Computed values

Within harmonic transition-state theory on rev-vdW-DF2, the reaction RhO(EtCp)* → Rh(EtCp)* + O* on Rh(100) (remark: this method missed its lab check on barriers) is found to have a log10 of the reverse rate coefficient in s⁻¹ per surface site at 300 °C, for unit coverages of the reacting species of 8.8.